Calculated properties

compound & symmetry & theory & remark & E_mix (ref. CsKCd2Sb2 and CsRbCd2Sb2, both P-3m1) [meV/atom] \\
\hline
Cs2RbKCd4Sb4 & C2/m & DFT-HSE06 & doubtful: it includes the strain energy of another functional's geometry & 1.394 \\